compound, space group, theory, remark, ΔH_mix relative to Mg₄STe₃ (R3m) and Hg₄STe₃ (R3m) [meV per atom]
Hg₇MgS₂Te₆, "Pm, no. 6", PET-OMat-S (machine-learned potential), doubtful: the cell and its end members may not have kept one structure, -27.04